Calculated properties

crystal & system & functional & remark & Ga 1s XPS binding energy shift (initial-state approximation) referenced to the mean of all Ga sites in the defect-free film [eV] & Ga 1s BE shift (initial state only, same atom, defective minus pristine) [eV] \\
\hline
melt-quenched amorphous InGaZnO$_{4}$ (quench rate 270 K/ps) & Ga atom (bonded to 4 O; 3.99 Å from the defect) at an O vacancy (charge 0; the missing O was bonded to 2 In and 2 Zn; nearest metals Zn at 1.7 Å, In at 1.9 Å, In at 2.1 Å, Zn at 2.6 Å and Zn at 3.2 Å) & r2SCAN meta-GGA & not checked against measurements; a learned potential made the glass; with the core hole its sign may differ & -0.07 & 0.06 \\